DFT results

Formula  Symmetry  Case  Functional  Remark  Result
tetragonal Nb5Mo3  No. 123  at 4.5 GPa  PET-OMat-S (machine-learned potential)  -  lowest zone-centre optic mode frequency (negative when imaginary) 52.11 cm⁻¹
tetragonal RuIrGe2  No. 123  -  r2SCAN meta-GGA  -  density of states N(E) averaged over approximately EF ± 0.2 eV 0.643 states/eV per atom; mean magnitude of the group velocity on the Fermi surface 3.979 10⁵ m/s; polarization-averaged intraband plasma energy 6.393 eV; ωp (basal plane) 6.446 eV; unscreened plasma frequency along c 6.286 eV; direction-averaged resistivity scaling figure of merit (ρ0λ) 9.198 10⁻¹⁶ Ω m²
cubic BaSrScSbO6  No. 216  -  DFT-LDA  -  hole effective mass mh* harmonically averaged over directions 1.111 m_0; Voigt–Reuss–Hill shear modulus 104.2 GPa; isotropic Young's modulus in the Voigt–Reuss–Hill (VRH) scheme 259.1 GPa; highest Γ-point phonon frequency of the simulation cell 806.1 cm⁻¹; Hill-averaged Poisson ratio 0.244; polycrystalline longitudinal sound velocity 7.051 km s⁻¹
LaYO3  P3m1  -1.5% biaxial strain in the (0001) plane  DFT (PBEsol)  -  atomic volume 14.4 A^3/atom
cubic Cu3SbS4  No. 215  uniaxial [111] strain of -1.2%  DFT (PBEsol)  -  lowest zone-centre optic mode frequency (negative when imaginary) 69.95 cm⁻¹
rhombohedral InAl3NSb3  No. 160  -  DFT (PBEsol)  without LO-TO splitting  highest optical phonon frequency at Γ 677 cm⁻¹
trigonal Co2Zn2Ge  No. 164  -  DFT-LDA  -  atomic volume 12.8 A^3/atom
CoPtAl2  Pmc21  on the lattice of CoCuAl2  HISS  -  calculated band-gap energy 0.00 eV
monoclinic Mn2FeCoHfZrSi4  No. 3  -  WC  -  density of states N(E) averaged over approximately EF ± 0.4 eV 0.704 states/eV per atom; spin polarization near the Fermi level -30.68 %; maximum local spin moment 2.235 μ_B
RbCs2As  Fm-3m  -  DFT-LDA  without LO-TO splitting  highest optical phonon frequency at Γ 95 cm⁻¹
CuAgZnSnS4  I-4  -  HSE06 hybrid DFT  -  atomic volume 21.7 A^3/atom
tetragonal Tl2SeBr6  No. 87  -  revM06  doubtful: the step to a band edge, which was taken from another method's bands, may not hold here  calculated band-gap energy 3.66 eV
trigonal Al3PSb2  No. 156  -  OFR2  -  atomic volume 26.0 A^3/atom
Lu2B  Fm-3m  -  HSE06 hybrid DFT  -  atomic volume 20.5 A^3/atom
HfTa2O7  Pa-3  -  HSE06 hybrid DFT  -  calculated direct gap Eg,dir 5.839 eV
Ti2MoAl3  Cmmm  -  DFT (PBEsol)  -  lowest zone-centre optic mode frequency (negative when imaginary) 187.2 cm⁻¹; λ 0.397; electronic mean free path at room temperature 5.959 nm
tetragonal CaCo2SiPb  No. 107  -  DFT (PBEsol)  -  heat of formation -0.29 eV atom⁻¹
rhombohedral Na4ZnAs2  No. 166  -1.6% biaxial strain parallel to (0001)  PET-MAD-S 1.6 (machine-learned potential)  -  atomic volume 25.7 A^3/atom
rhombohedral BaYB2O6  No. 148  same cell size and shape as BaScB2O6  OFR2  -  density of states N(E) averaged over approximately EF ± 0.2 eV 0.813 states/eV per atom
cubic ordered Hg0.25Zn0.75Se  No. 215  -  PET-OMat-S (machine-learned potential)  -  heat of formation -0.57 eV atom⁻¹
hexagonal MgZnSi  No. 189  -  WC  -  heat of formation 0.00 eV atom⁻¹
rhombohedral LaFClI  No. 160  +0.75% biaxial strain parallel to (0001)  r²SCAN+D3(BJ)  -  atomic volume 28.0 A^3/atom
Sr2LuWO6  C2/m  -  DFT (PBEsol)  -  density of states N(E) averaged over approximately EF ± 0.2 eV 0.332 states/eV per atom
orthorhombic Ba2In2O5  -  uniaxial [100] strain of -1.2%  DFT (PBEsol)  without LO-TO splitting  highest optical phonon frequency at Γ 620 cm⁻¹